Calculations on Pt3Au2Cu [P-3m1] with HSEsol (remark: without LO-TO splitting) yield a top zone-centre optical mode of 243 cm^-1.
Calculations on Sb3GaN4 [P3m1] with MACE-MPA-0 (machine-learned potential) (remark: without LO-TO splitting) yield a top zone-centre optical mode of 607 cm^-1.
With PET-OMat-S (machine-learned potential), we obtain for In4P3Sb [I-42m] (remark: without LO-TO splitting) a top zone-centre optical mode of 302 cm^-1.
With PBEsol, we obtain for NaSbN2 [R-3m] (remark: without LO-TO splitting) a top zone-centre optical mode of 571 cm^-1.